Calculated properties

crystal  symmetry  functional  remark  E$_f$ [eV/atom]
ordered Ge$_{0.5}$Sn$_{0.5}$Hf$_2$C$_2$  I$\bar{4}$, No. 82  hybrid DFT (HSE06)  doubtful: it includes the strain energy of another functional's geometry  0.03
monoclinic barium bismuth oxide  C2/m, No. 12  hybrid DFT (HSE06)  -  -1.84
CdSnSTe  I$\bar{4}$m2, No. 119  DFT (r2SCAN)  -  -0.38
Sc$_2$In$_2$As$_3$F$_3$  C2, No. 5  DFT (PBEsol)  -  -1.66